First-principles data

compound, space group, system, functional, remark, result
Sr2PdPtCd6, Amm2, -, DFT-r2SCAN, -, density 7.753 g/cm³; average distance from each atom to its closest neighbor 2.849 Å; unit-cell edge length a 6.194 Å; b lattice parameter 6.244 Å; mean first-shell distance ⟨R⟩ for the Cd site 2.773 Å
CdMg2Zn2Se5, R3m, -, DFT-r2SCAN, -, "density 4.504 g/cm³; average distance from each atom to its closest neighbor 2.516 Å; unit-cell edge length a 4.143 Å; cell parameter along the c axis 51.07 Å; ⟨dNN⟩ (Mg site, 4-fold coordination) 2.555 Å"
NbWSe4, Cm, -, r2SCAN+rVV10, -, density 7.706 g/cm³; average distance from each atom to its closest neighbor 2.563 Å; unit-cell edge length a 13.49 Å; b lattice parameter 3.350 Å; cell parameter along the c axis 6.118 Å; lattice parameter β (conventional cell) 112.5 degrees
Na5CuSbAs, R3m, -, DFT-HSE06, -, density 3.143 g/cm³; average distance from each atom to its closest neighbor 2.834 Å; unit-cell edge length a 5.170 Å; cell parameter along the c axis 25.69 Å; mean first-shell distance ⟨R⟩ for the Na site 3.551 Å
Ta2W3Mn, R-3m, -, DFT-r2SCAN, -, "density 16.26 g/cm³; average distance from each atom to its closest neighbor 2.743 Å; unit-cell edge length a 5.187 Å; cell parameter along the c axis 12.73 Å; ⟨dNN⟩ (W site, 6-fold coordination) 2.595 Å"
Na2HOBr, P2_1/m, -, DFT-r2SCAN, -, density 2.860 g/cm³; average distance from each atom to its closest neighbor 1.867 Å; unit-cell edge length a 6.224 Å; b lattice parameter 3.746 Å; cell parameter along the c axis 7.467 Å; lattice parameter β (conventional cell) 107.6 degrees
PdSn2, I4/mcm, -, DFT-PBEsol, -, "density 9.242 g/cm³; average distance from each atom to its closest neighbor 2.848 Å; unit-cell edge length a 6.558 Å; cell parameter along the c axis 5.746 Å; ⟨dNN⟩ (Pd site, 10-fold coordination) 2.853 Å"
B2 MnPd, Pm-3m, -1% biaxial strain in the (110) plane, DFT-r2SCAN, not the ground state, density 8.966 g/cm³; average distance from each atom to its closest neighbor 2.667 Å; d_min(Pd–first shell) 2.667 Å; maximum first-shell bond length around palladium 2.709 Å; relative change in the (110) interplanar spacing 1.306 %
SbTe2Se3, Pm, -, DFT-r2SCAN, -, density 5.919 g/cm³; average distance from each atom to its closest neighbor 2.765 Å; unit-cell edge length a 5.718 Å; b lattice parameter 4.033 Å; cell parameter along the c axis 7.490 Å; lattice parameter β (conventional cell) 94.21 degrees
Zr2TiCo6Ge3, Immm, -, DFT-r2SCAN, -, density 8.372 g/cm³; average distance from each atom to its closest neighbor 2.532 Å; unit-cell edge length a 4.207 Å; b lattice parameter 5.973 Å; cell parameter along the c axis 12.66 Å; avg. distance from Ti to its 8 NNs 2.519 Å
Ga4Al3PAs6, R3m, -, DFT-r2SCAN, -, "density 4.439 g/cm³; average distance from each atom to its closest neighbor 2.434 Å; unit-cell edge length a 3.990 Å; cell parameter along the c axis 68.41 Å; ⟨dNN⟩ (Ga site, 4-fold coordination) 2.445 Å"
In4Al3P6As, Cm, -, DFT-r2SCAN, -, density 4.013 g/cm³; average distance from each atom to its closest neighbor 2.426 Å; unit-cell edge length a 13.45 Å; b lattice parameter 4.063 Å; cell parameter along the c axis 12.20 Å; lattice parameter β (conventional cell) 95.85 degrees